a-In–Ga–Zn–O with cation ratio In:Ga:Zn = 2:1:3, Zn atom (bonded to 4 O; 2.11 Å from the defect) at an O vacancy (charge +2; the missing O was bonded to 1 In, 1 Ga and 2 Zn; nearest metals Zn at 2.1 Å, Zn at 2.2 Å, In at 2.4 Å, Ga at 2.5 Å and In at 3.0 Å); DFT (r2SCAN) (remark: such values missed their lab check; a learned potential made the glass); ⁶⁷Zn quadrupolar coupling constant C_Q: 21.4 MHz; quadrupolar asymmetry: 0.76
amorphous In-Ga-Zn oxide (In:Ga:Zn = 2:1:2), Zn atom (bonded to 4 O; 3.03 Å from the defect) at an O vacancy holding two H (charge 0; as two H on metals; the missing O was bonded to 1 In, 1 Ga and 2 Zn; nearest metals Zn at 2.0 Å, Zn at 2.0 Å, Ga at 2.5 Å, In at 2.8 Å and Zn at 3.1 Å); HSE06 on r2SCAN geometries (remark: such values missed their lab check; a learned potential made the glass; includes a lasting rearrangement of the glass); ⁶⁷Zn quadrupolar coupling constant C_Q: -20.5 MHz